First-principles data

Formula & Space group & Theory & Result \\
\hline
thulium oxysulfide & P$\bar{3}$m1 & r²SCAN & largest local magnetic moment (spin contribution) 1.893 μB \\
WMo$_{2}$Pt & Amm2 & HSE06 & density of states within about 0.2 eV of the Fermi energy 0.592 states/eV per atom \\